DFT results

| Formula | Space group | Theory | Remark | Energy of mixing from SrTiO3 and SrSnO3 in the I4/mcm structure [meV/atom] |
|---|---|---|---|---|
| O6 Sn1 Sr2 Ti1 | I4/m | PBEsol | doubtful: the cell and its end members may not have kept one structure | 4.631 |